r²SCAN+rVV10//rev-vdW-DF2 gives breakdown of Ru(CO)3 already adsorbed on ruthenium (10-15) into Ru(CO)2* and CO* (remark: this method puts whole depositions too far uphill) a ΔrE for separately adsorbed species of -0.32 eV. RPBE//rev-vdW-DF2 predicts that the surface reaction N2H4(ads) + O(ads) → NH2NH(ads) + OH(ads) on Mo(110) bearing 6.2 preadsorbed O per nm² (1.12 nm² cell) (remark: not checked against measurements) has a ΔrE for separately adsorbed species of -0.48 eV.